Computed values

Compound & Symmetry & Theory & Result \\
\hline
Rb$_{2}$(SH)Br & P2$_{1}$/m, monoclinic & r²SCAN+rVV10 & mean Bader charge on rubidium atoms 0.83 e; mean Bader charge on hydrogen atoms -0.12 e; mean Bader charge on sulfur atoms -0.70 e; mean Bader charge on bromine atoms -0.84 e \\
EuIr$_{2}$P$_{2}$ & P3$_{2}$21, trigonal & r2SCAN meta-GGA & mean Bader charge on europium atoms 1.45 e; mean Bader charge on iridium atoms -0.52 e; mean Bader charge on phosphorus atoms -0.21 e \\
Na$_{2}$CeBiSe$_{4}$ & P2/m, monoclinic & r²SCAN+rVV10 & mean Bader charge on sodium atoms 0.86 e; mean Bader charge on cerium atoms 1.80 e; mean Bader charge on bismuth atoms 1.19 e; mean Bader charge on selenium atoms -1.18 e \\
La$_{2}$ScAlO$_{6}$ & P2$_{1}$/c, monoclinic & r2SCAN meta-GGA & mean Bader charge on lanthanum atoms 2.13 e; mean Bader charge on scandium atoms 2.05 e; mean Bader charge on aluminum atoms 2.59 e; mean Bader charge on oxygen atoms -1.48 e \\
Tl2ZrW3O12 & R-3m & r2SCAN meta-GGA & mean Bader charge on thallium atoms 0.86 e; mean Bader charge on zirconium atoms 2.73 e; mean Bader charge on tungsten atoms 3.20 e; mean Bader charge on oxygen atoms -1.17 e \\
Ti$_{4}$InC & Cmcm, orthorhombic & r2SCAN meta-GGA & mean Bader charge on titanium atoms 0.96 e; mean Bader charge on indium atoms -1.51 e; mean Bader charge on carbon atoms -2.33 e \\
CsK$_{2}$TeCl & Cmcm, orthorhombic & r²SCAN+rVV10 & mean Bader charge on cesium atoms 0.83 e; mean Bader charge on potassium atoms 0.78 e; mean Bader charge on tellurium atoms -1.51 e; mean Bader charge on chlorine atoms -0.87 e \\
Rh$_{7}$Ir$_{4}$Pt & P$\bar{1}$, triclinic & r2SCAN meta-GGA & mean Bader charge on rhodium atoms 0.09 e; mean Bader charge on iridium atoms -0.09 e; mean Bader charge on platinum atoms -0.29 e \\
C$_{6}$H$_{9}$F$_{6}$NdO$_{9}$ & P$\bar{1}$, triclinic & r²SCAN+rVV10 & mean Bader charge on neodymium atoms 2.39 e; mean Bader charge on hydrogen atoms 0.47 e; mean Bader charge on carbon atoms 1.48 e; mean Bader charge on oxygen atoms -1.27 e; mean Bader charge on fluorine atoms -0.68 e \\
Ba$_{5}$CaMg$_{4}$ & P4/mmm, tetragonal & r2SCAN meta-GGA & mean Bader charge on barium atoms 0.86 e; mean Bader charge on calcium atoms -0.42 e; mean Bader charge on magnesium atoms -0.97 e \\
Ca$_{4}$PS$_{2}$Cl & I4/mmm, tetragonal & r2SCAN meta-GGA & mean Bader charge on calcium atoms 1.50 e; mean Bader charge on phosphorus atoms -2.02 e; mean Bader charge on sulfur atoms -1.54 e; mean Bader charge on chlorine atoms -0.89 e \\
SrPd6Al12 & R-3m & r2SCAN meta-GGA & mean Bader charge on strontium atoms 1.35 e; mean Bader charge on palladium atoms -2.88 e; mean Bader charge on aluminum atoms 1.33 e \\
HfNi$_{2}$Al$_{5}$ & I4/mmm, tetragonal & r2SCAN meta-GGA & mean Bader charge on hafnium atoms 0.72 e; mean Bader charge on nickel atoms -2.30 e; mean Bader charge on aluminum atoms 0.78 e \\
Ba2Pd5Ge4 & Fmmm & r2SCAN meta-GGA & mean Bader charge on barium atoms 1.33 e; mean Bader charge on palladium atoms -0.56 e; mean Bader charge on germanium atoms 0.04 e \\
ZrPd$_{9}$In$_{2}$ & P4/mmm, tetragonal & r2SCAN meta-GGA & mean Bader charge on zirconium atoms 1.83 e; mean Bader charge on palladium atoms -0.39 e; mean Bader charge on indium atoms 0.83 e \\
SrPt2Cu3 & P6/mmm & r2SCAN meta-GGA & mean Bader charge on strontium atoms 1.40 e; mean Bader charge on platinum atoms -0.82 e; mean Bader charge on copper atoms 0.08 e \\
C$_{14}$H$_{9}$MnO$_{7}$ & P$\bar{1}$, triclinic & r²SCAN+rVV10 & mean Bader charge on manganese atoms 1.17 e; mean Bader charge on hydrogen atoms 0.08 e; mean Bader charge on carbon atoms 0.47 e; mean Bader charge on oxygen atoms -1.20 e \\
Ba$_{8}$Sr$_{2}$Zn & Immm, orthorhombic & r2SCAN meta-GGA & mean Bader charge on barium atoms 0.41 e; mean Bader charge on strontium atoms -0.68 e; mean Bader charge on zinc atoms -1.89 e \\
Ag$_{2}$BiSbSe$_{4}$ & I$\bar{4}$m2, tetragonal & r2SCAN meta-GGA & mean Bader charge on silver atoms 0.40 e; mean Bader charge on bismuth atoms 1.14 e; mean Bader charge on antimony atoms 0.96 e; mean Bader charge on selenium atoms -0.72 e \\
CoPd & Cmmm, orthorhombic & r2SCAN meta-GGA & mean Bader charge on cobalt atoms 0.40 e; mean Bader charge on palladium atoms -0.40 e \\
CaMnHf$_{2}$N$_{4}$ & Cmcm, orthorhombic & r2SCAN meta-GGA & mean Bader charge on calcium atoms 1.49 e; mean Bader charge on manganese atoms 1.12 e; mean Bader charge on hafnium atoms 2.33 e; mean Bader charge on nitrogen atoms -1.81 e \\
La$_{6}$Sb$_{2}$AsTe$_{3}$ & C2/m, monoclinic & r²SCAN+rVV10 & mean Bader charge on lanthanum atoms 1.56 e; mean Bader charge on antimony atoms -1.70 e; mean Bader charge on arsenic atoms -1.84 e; mean Bader charge on tellurium atoms -1.38 e \\
ZnTa$_{4}$Te$_{4}$Se$_{4}$ & F$\bar{4}$3m, cubic & r²SCAN+rVV10 & mean Bader charge on zinc atoms 0.51 e; mean Bader charge on tantalum atoms 1.44 e; mean Bader charge on tellurium atoms -0.69 e; mean Bader charge on selenium atoms -0.87 e \\
Mg$_{6}$Zn$_{6}$In & Immm, orthorhombic & r2SCAN meta-GGA & mean Bader charge on magnesium atoms 1.38 e; mean Bader charge on zinc atoms -1.20 e; mean Bader charge on indium atoms -0.95 e \\
LaHfGe & I4/mmm, tetragonal & r2SCAN meta-GGA & mean Bader charge on lanthanum atoms 1.19 e; mean Bader charge on hafnium atoms 0.74 e; mean Bader charge on germanium atoms -1.92 e \\
AgTeO$_{3}$ & P2$_{1}$/m, monoclinic & r2SCAN meta-GGA & mean Bader charge on silver atoms 0.70 e; mean Bader charge on tellurium atoms 2.90 e; mean Bader charge on oxygen atoms -1.20 e \\
Sr$_{3}$Al$_{2}$N$_{4}$ & C2/c, monoclinic & r2SCAN meta-GGA & mean Bader charge on strontium atoms 1.44 e; mean Bader charge on aluminum atoms 2.42 e; mean Bader charge on nitrogen atoms -2.29 e \\
Co$_{2}$NiAl$_{3}$ & P4/mmm, tetragonal & r2SCAN meta-GGA & mean Bader charge on cobalt atoms -2.06 e; mean Bader charge on nickel atoms -1.80 e; mean Bader charge on aluminum atoms 1.97 e \\
LaY2MgAu4 & R-3m & r2SCAN meta-GGA & mean Bader charge on lanthanum atoms 1.55 e; mean Bader charge on yttrium atoms 1.73 e; mean Bader charge on magnesium atoms 1.54 e; mean Bader charge on gold atoms -1.64 e \\
Sc$_{2}$TiZn$_{6}$ & P6/mmm, hexagonal & r2SCAN meta-GGA & mean Bader charge on scandium atoms 1.49 e; mean Bader charge on titanium atoms 1.23 e; mean Bader charge on zinc atoms -0.70 e \\
C$_{13}$H$_{14}$N$_{2}$ & P$\bar{1}$, triclinic & r²SCAN+rVV10 & mean Bader charge on carbon atoms 0.13 e; mean Bader charge on hydrogen atoms 0.07 e; mean Bader charge on nitrogen atoms -1.35 e \\
CaY$_{3}$Rh$_{8}$ & R3m, rhombohedral & r2SCAN meta-GGA & mean Bader charge on calcium atoms 1.31 e; mean Bader charge on yttrium atoms 1.68 e; mean Bader charge on rhodium atoms -0.79 e \\